Calculated properties

At the RPBE//r²SCAN+rVV10 level, the etch step *Zn + *OH + HF(g) → *Zn-F + H2O(g) (HF turning OH into H2O, with its F going to Zn) on amorphous InGaZnO4 slab with an areal density of 6.9 OH per nm² (1.16 nm² surface cell) (remark: not checked against measurements; one patch of a glass that a learned potential made; the surface is metastable, as it has a lower form) shows an adsorption energy of the unreacted molecule (negative = exothermic) of -0.66 eV, an energy of reaction between the separated reactants and the separated products of 0.29 eV, a best-site net reaction energy including product desorption, relative to the separated reactants of -0.34 eV and a ΔE from separated reactants to adsorbed products, prior to desorption of -0.65 eV.